DFT results

formula, symmetry, system, method, remark, result
La3PAs2, Immm, -, DFT (LDA), -, density of states within about 0.2 eV of the Fermi level 0.102 states/eV per atom
Ta5Ru, Cmmm, +3% uniaxial strain along [100], DFT (r2SCAN), -, "density of states within about 0.2 eV of the Fermi level 0.730 states/eV per atom; energy relative to the unstrained cell 9.660 meV/atom; uniaxial stress, positive in tension 6.467 GPa"
TiPtZn, P-3m1, -, PBEsol+SOC, -, density of states within about 0.2 eV of the Fermi level 0.396 states/eV per atom
HfNbC2, R3m, -, DFT (r2SCAN), -, density of states within about 0.2 eV of the Fermi level 0.498 states/eV per atom; mean Fermi velocity 3.130 10⁵ m/s
HfPb2, P4/nmm, -, revTPSS, -, density of states within about 0.2 eV of the Fermi level 0.707 states/eV per atom
ordered Ba0.5Ca1.5Zn, P4mm, -, DFT (PBEsol), doubtful, density of states within about 0.2 eV of the Fermi level 0.852 states/eV per atom
CuPO2, I-42d, -, HISS, doubtful: it relaxed to a cell whose proportions differ from the given one's by over 8%, density of states within about 0.2 eV of the Fermi level 0.206 states/eV per atom
YAg2Ga2, I4/mmm, -, revTPSS, -, density of states within about 0.2 eV of the Fermi level 0.530 states/eV per atom
rhombohedral molybdenum diboride, -, at 10 GPa, optB86b-vdW, -, density of states within about 0.2 eV of the Fermi level 0.306 states/eV per atom
Ta5V, Cmmm, -, rev-vdW-DF2, -, density of states within about 0.2 eV of the Fermi level 1.467 states/eV per atom
LaAgAu2, I4/mmm, -, hybrid DFT (HSE06), -, density of states within about 0.2 eV of the Fermi level 0.444 states/eV per atom; mean Fermi velocity 7.215 10⁵ m/s
NiAuSn2, P-3m1, -, DFT (r2SCAN), -, density of states within about 0.2 eV of the Fermi level 0.425 states/eV per atom; mean Fermi velocity 7.734 10⁵ m/s